Computed values

compound; theory; remark; result; experiment
Zn(0001)/W2C(101) (ζ-Fe2N type) interface; r2SCAN+rVV10; -; "work of separation W_sep 2.56 J/m2; work of adhesion W_ad (at most 2γ_metal) 1.15 J/m2; contact angle (CA) 0 deg; equilibrium interfacial distance d_0 1.77 Å"; -
Fm-3m Pt(100)/I-42m Cu2HgGeS4(001) interface; r2SCAN+rVV10; -; "shortest distance across the interface 2.26 Å; interface dipole potential 1.13 eV"; -
BaSi on SiGe(110); DFT-r2SCAN; -; interface energy E_int 0.410 J/m2; -
Fm-3m HfO2(111) on P63mc GaN(10-10); r2SCAN+rVV10 with HSE06 band edges; -; "VBM of HfO2 relative to GaN -1.51 eV; CBM of HfO2 relative to GaN 0.720 eV"; "the interface of GaN with HfO2: valence band offset 0.5 eV (GaN's edge is the higher, ALD HfO2, XPS); the interface of HfO2 with GaN: conduction band offset 0.5 eV (in size)"
Fm-3m Mg2Si(110)/Fm-3m Na2S(110), lattice match 3; r2SCAN+rVV10 with HSE06 band edges; -; "VBM of Mg2Si relative to Na2S 3.15 eV; CBM of Mg2Si relative to Na2S 0.0979 eV"; -
P-4m2 InGaP2(112) [zincblende (110)] on Pna21 ZnGeN2(010); r2SCAN+rVV10 with HSE06 band edges; -; "VBM of InGaP2 relative to ZnGeN2 1.32 eV; CBM of InGaP2 relative to ZnGeN2 -0.167 eV"; -
Ti3C2Cl2/ML MoTe2 contact; r2SCAN+rVV10; -; "unrelaxed W_sep 0.263 J/m2; monolayer–substrate separation 3.63 Å; contact work function 4.51 eV; vacuum level with the sheet relative to that without it 0.0773 eV"; -
Fm-3m Au(111) on top of P42/mnm MgH2(101); r2SCAN+rVV10 with HSE06 band edges; this method failed a lab check: a barrier's change between two metals on one substrate; "n-type SBH 1.85 eV; p-type SBH 3.03 eV"; -
P63/mmc Co(10-11)/Pnma Ca2Si(100) interface; r2SCAN+rVV10; this method failed a lab check: work of separation; work of separation W_sep 2.13 J/m2; -
Pmn21 TaIrTe4(001) on top of P63cm GdInO3(11-20); r2SCAN+rVV10 with HSE06 band edges; "this method failed a lab check: a barrier's change between two metals on one substrate; 4f levels left out"; "n-type SBH 1.54 eV; p-type SBH 2.00 eV"; -
Pm-3m TmTl(110)/F-43m ThNiSn(110) interface; r2SCAN+rVV10; -; "shortest distance across the interface 2.83 Å; interface dipole potential 0.442 eV"; -
P63/mmc MgMoN2(0001)/P6322 BaAl2O4(0001); r2SCAN+rVV10 with HSE06 band edges; -; "VBM of MgMoN2 relative to BaAl2O4 4.88 eV; CBM of MgMoN2 relative to BaAl2O4 0.520 eV"; -